## AcOF (F-43m, cubic)
r2SCAN results
net magnetic moment: 0.00 μB/atom